VSnO₄ [Cmmm]; Boltzmann equation in r2SCAN+U (remark: without scattering by spins); κ_lat anisotropy ratio (max/min) at room temperature from BTE calculations using r2SCAN with a Hubbard U correction: 1.73; smallest principal value of the r2SCAN+U lattice thermal conductivity tensor at room temperature: 16.3 W m-1 K-1; κl,avg (300 K, phonon BTE, r2SCAN+U): 22.31 W m-1 K-1
Ir₅VTi₆ [Cmmm]; r2SCAN, with independent particles; film extinction coefficient at 248 nm: 3.40; film refractive index at 248 nm: 2.13
Mn2TaSe6 [C2/m]; r2SCAN; B0: 43 GPa
AlHg₂CuTe₄ [Pmn2₁]; HSE06; maximum directional lattice thermal conductivity κ_lat at room temperature (BTE with HSE06 force constants): 1.68 W m-1 K-1
In₄Ba₅Te₄S₇ [Imm2]; r2SCAN; lattice thermal conductivity along the most conductive direction at room temperature (BTE, r2SCAN): 1.92 W m-1 K-1
Mn₁₀Ge₃Si₃ [P6̄2m]; r2SCAN+DMFT at 600 K with a fixed double counting; visible light transmittance of a 10 nm metal film (DMFT): 31 %; energy gap of the paramagnetic phase in the DMFT optical-response calculation: 0.0 eV; ∫σ_DMFT(ω)dω/∫σ_band(ω)dω for ħω below 0.5 eV: 98 %; α(5000 nm) from DMFT: 24.1 per μm; reflectivity at 5000 nm (DMFT): 81 %; share of incident solar energy absorbed by a flat surface in DMFT: 48.5 %
BiPdMg [F4̄3m]; r2SCAN+rVV10, from the Fermi surface; average plasma frequency ωp: 6.15 eV
Au₄Rb₃Cs₁₂ [Im3̄m]; r2SCAN; B0: 4 GPa
Zn3Te2Se [Imm2]; HSE06; calculated band-gap energy: 2.06 eV
RhBiTe [Pca2₁]; r2SCAN+rVV10; B0: 109 GPa
Pd₄ErCa₃ [P4/mmm]; phonons alone in r2SCAN, at 300 K; electron mean free path λ at room temperature (r2SCAN, with any SOC correction): 19.7 nm; intrinsic (phonon-limited) resistivity ρ at room temperature: 9.10 μΩ-cm
Hf₂Ge₃Si [Pmma]; the Boltzmann equation for a metal (on r2SCAN's electron-phonon coupling, with PBEsol's spin-orbit correction); electron mean free path λ at room temperature (r2SCAN, with any SOC correction): 10.6 nm; ρph(300 K) from r2SCAN with any SOC correction: 22.71 μΩ-cm; r2SCAN square-wire resistivity ρ (w = 8 nm, T = 300 K, any SOC correction included): 36.5 μΩ-cm; τ_Drude (300 K, r2SCAN, SOC-corrected where applicable): 14.2 fs; ratio of the largest to the smallest principal resistivity: 3.87; lowest principal resistivity ρ_min at room temperature (phonon scattering only): 16.66 μΩ-cm
BiGeTe₃ [R3m]; r2SCAN+rVV10; B0: 34 GPa
PdLi₃H₂ [P3̄m1]; r2SCAN; mass density: 3.62 g/cm^3; energy relative to competing phases: 19 meV per atom; atomization energy per atom: 2.68 eV per atom; density of states at the Fermi level: 0.09 per eV per atom
NdCu3Fe4O12 [Im-3], temperature: 900; r2SCAN+U; r2SCAN+U BTE 4ph share of heat-carrying phonon scattering at T = 900 K: 13.0 %
Rh₄Mg₃Sb (011̄8) surface [R3̄m]; r2SCAN; surface energy: 1.66 J/m²
ScSe5 [Cmcm]; LDA; B0: 30 GPa
In₃AgY₄ [Im3̄m]; r2SCAN; mass density: 6.44 g/cm^3; energy relative to competing phases: 20 meV per atom; atomization energy per atom: 3.87 eV per atom; density of states at the Fermi level: 0.77 per eV per atom
Rh₂SrGe₂ [I4/mmm]; Meep, on r2SCAN; extinction ratio of the wire-grid polarizer at 365 nm: 23.4 dB; wire grid polariser transmission at 365 nm: 65 %
Li₂GeTe₃ [Cmc2₁]; HSEsol; calculated direct gap Eg^dir: 1.84 eV; calculated energy gap including spin-orbit interaction: 1.23 eV; mass density: 4.38 g/cm^3; energy relative to competing phases: 36 meV per atom
BeRhCa [P4/nmm]; vdW-DF3-opt2; magnetic moment per atom: 0.00 μ_B/atom
ScInS3 [Cmc21], start: r²SCAN, carriers: holes; G₀W₀@r2SCAN; minimum directional hole effective mass (G₀W₀): 0.37 m_0; G0W0 hole effective mass along the heaviest direction: 1.76 m_0; assured hole density-of-states effective mass (G0W0): 1.12 m_0; G0W0 Fermi surface complexity factor for holes: 1.7; assured hole complexity factor (G0W0): 1.7
Ru₇Sc₄Ge₆ [Im3̄m]; r2SCAN; mass density: 8.24 g/cm^3; energy relative to competing phases: 12 meV per atom; atomization energy per atom: 5.56 eV per atom; density of states at the Fermi level: 0.67 per eV per atom
In₂Y₂Se [R3̄m]; r2SCAN; median-to-maximum ratio of the plasma frequencies along the three principal axes: 1; flat-surface solar absorptance: 41 %; luminous transmittance in daylight (10 nm film): 38 %; plasmonic quality factor −ε1/ε2 at 633 nm: 0.29; reflectivity R(λ = 633 nm): 53 %; reflectance difference between polarizations at 633 nm: 6 points